{"compound": "PbSiC2", "space_group": "R3m", "system": "point defect Li(i)^{0}, (0001) biaxial strain ε = -1% (indexed on the ordered crystal's axes), 28 atoms per cell", "method": "GGA-PBEsol", "calculated widest band gap in the vicinity of the Fermi level [eV]": 0.425, "calculated E_LUMO − E_HOMO [eV]": 0.000}